First-principles data

hexagonal Mn5Si3 (P63/mcm), (10-11) surface, ending in half a plane of Mn over MnSi, MnSi, MnSi, 2 Mn and MnSi by r2SCAN => directionally averaged tensile surface stress 1.1 N/m